First-principles data

Compound & Space group & System & Theory & Theoretical lowest direct band-gap energy E$_{dir}$ [eV] \\
\hline
fergusonite LuNbO4 & C2/c & +2% biaxial strain in the (001) plane, other dimensions held & r2SCAN & 4.171 \\